Calculated properties

Nb2Te [P4/nmm, no. 129] by r²SCAN+D3(BJ) → density of states N(E) averaged over approximately E_F ± 0.2 eV 0.682 states/eV per atom
ScCoAl5 [P4/mmm, no. 123] by r2SCAN meta-GGA → density of states N(E) averaged over approximately E_F ± 0.2 eV 0.296 states/eV per atom
GaAl3N2Sb2 [P3m1, no. 156] by LDA+SOC → density of states N(E) averaged over approximately E_F ± 0.2 eV 0.241 states/eV per atom
Lu4Ir2AgAuC2 [I4/mmm, no. 139] by vdW-DF2 → density of states N(E) averaged over approximately E_F ± 0.2 eV 0.306 states/eV per atom
Co5Pd [P-3m1] by LAK → density of states N(E) averaged over approximately E_F ± 0.2 eV 0.701 states/eV per atom, degree of spin polarisation around E_F -64.03 %, max. atomic spin moment m_s 2.036 μ_B
In3SbTe2 (indium antimony telluride) [Immm, no. 71], pressurized to 1 GPa by HISS+SOC → density of states N(E) averaged over approximately E_F ± 0.2 eV 0.238 states/eV per atom
HfRh [Pmma, no. 51] by HSE03+SOC → density of states N(E) averaged over approximately E_F ± 0.2 eV 0.621 states/eV per atom, mean magnitude of the group velocity on the Fermi surface 5.274 10⁵ m/s
SrAu2ZnGa [I-4m2, no. 119] by DFT (PBEsol) → density of states N(E) averaged over approximately E_F ± 0.2 eV 0.463 states/eV per atom, G_VRH 16.06 GPa, Young's modulus (Voigt–Reuss–Hill average) 45.04 GPa, C11 90.41 GPa, C12 62.52 GPa, C13 73.68 GPa
YAu5 [P6/mmm, no. 191], lattice fixed to that of YZn5 by r2SCAN meta-GGA → density of states N(E) averaged over approximately E_F ± 0.2 eV 0.551 states/eV per atom, Drude plasma energy ħω_p averaged over directions 6.234 eV, intraband plasma frequency ω_p (E ∥ ab) 5.403 eV, Drude plasma energy ħω_p along the c axis 7.629 eV, orientation-averaged ρλ product 9.228 10⁻¹⁶ Ω m², ab-plane ρ × λ 9.821 10⁻¹⁶ Ω m²
Zr4N [Cmmm, no. 65] by r²SCAN+rVV10 → density of states N(E) averaged over approximately E_F ± 0.2 eV 0.583 states/eV per atom
FeIr2Rh [I-4m2, no. 119], pressurized to 4 GPa by rev-vdW-DF2 → density of states N(E) averaged over approximately E_F ± 0.2 eV 1.112 states/eV per atom, mean magnitude of the group velocity on the Fermi surface 3.536 10⁵ m/s, degree of spin polarisation around E_F 2.34 %, max. atomic spin moment m_s 2.439 μ_B
NbWSSe3 [P3m1, no. 156], +1.6% biaxial (0001) strain at constant perpendicular cell length by GFN1-xTB (tight binding) (remark: doubtful: it relaxed to a cell whose proportions differ from the given one's by over 8%) → density of states N(E) averaged over approximately E_F ± 0.2 eV 0.823 states/eV per atom, E_strained − E_unstrained 4.743 meV atom⁻¹, average of the two in-plane principal stresses (tension taken as positive) 2.546 GPa